First-principles data

Formula	Symmetry	System	Method	Remark	Result
bixbyite In2O3	Ia-3	W on In's site next to a vacancy of In, charge +1, spin 1/2, on the In site with 6 O at a mean 2.18 Å and the In site with 6 O at a mean 2.19 Å, about C1 symmetry, nucleus: In with 6 O at 2.13 to 2.22 Å, 4.15 Å from the atom with the most spin	PBEsol on HSE06 geometries	this charge is never the stable one; the isotropic part lacks core polarization	¹¹⁵In isotropic hyperfine constant -28.3 MHz; b(¹¹⁵In) (A∥ = a + 2b) 1.25 MHz
rutile titania	P4<sub>2</sub>/mnm	Co substituting for Ti, μ<sub>tot</sub>(q = 0) = 1 μB, μ<sub>tot</sub>(q = -1) = 2 μB, q = -1 in a metastable atomic configuration	HISS	the same atoms are lower as another defect; a lower electronic state was found; depends on the cell's size; such values missed their lab check	vertical photoluminescence energy for electron capture at charge 0 2.07 eV